Within DFT (LDA), tungsten rhenium telluride (WReTe$_4$) (P-6m2, #187) is found to have a D(E) averaged from about 0.2 eV below to about 0.2 eV above E$_F$ of 0.621 states/eV per atom and a largest local spin magnetic moment μ$_{spin}$ of 0.000 μ_B.

ordered Cd$_{0.5}$Zn$_{0.5}$S (R3m, #160) (-0.8% uniaxial strain along [0001]) was studied in DFT-PBE, where its average electron effective mass equals 0.15 m0.

Within PET-OMat-S (machine-learned potential), ordered Cd$_{0.5}$Zn$_{0.5}$Se (P3m1, #156) is found to have a cell volume per atom of 26.7 A^3/atom.

Mg3ZnSe4 (Cmmm) was studied in PBE+D3, where its formation energy from the elements equals -1.08 eV/atom.

zirconium niobium nitride (ZrNb$_5$N$_6$) (R32, #155) (at 1.5 GPa) was studied in DFT-PBE, where its cell volume per atom equals 11.0 A^3/atom.

Within DFT-PBE, magnesium tin nitride (P3m1, #156) (-3% biaxial strain in the (0001) plane, other dimensions held) is found to have a strain energy per atom of 25.88 meV/atom and an average in-plane stress (tensile positive) of -10.04 GPa.

Within DFT-PBEsol, cubic strontium stannate is found to have an average electron effective mass of 0.20 m0.

Sb$_3$B$_5$N$_8$ (P3m1, #156) was studied in PBE+D3(BJ), where its cell volume per atom equals 11.7 A^3/atom.